r2SCAN+D3(BJ) predicts that SiF<sub>4</sub> (silicon tetrafluoride) [I-43m, cubic] (at 6 GPa) (remark: without LO-TO splitting) has a top optical phonon of 988 cm-1.
PET-OMat-S (machine-learned potential) gives Mg<sub>3</sub>Hg<sub>3</sub>S<sub>4</sub>Se<sub>2</sub> [P4mm, tetragonal] (remark: without LO-TO splitting) a top optical phonon of 246 cm-1.
PBEsol gives Y<sub>3</sub>Pt<sub>2</sub>Zn [P4/mmm, tetragonal] (remark: without LO-TO splitting) a top optical phonon of 195 cm-1.
r2SCAN predicts that Rb3TaSe2Po2 [Fmm2] (remark: without LO-TO splitting) has a top optical phonon of 282 cm-1.